Ta<sub>2</sub>Ni<sub>2</sub>Mg<sub>2</sub>O<sub>9</sub> in No. 165 was studied in r2SCAN+U, at 300 K with vibrations, where its atomic volume at 300 K with phonon contributions (r2SCAN+U) equals 10.79 A^3/atom.
KMnBr3 in Pnma was studied in r2SCAN+U+rVV10, at 300 K with vibrations, where its atomic volume at 300 K with phonon contributions (r2SCAN+U) equals 28.82 A^3/atom.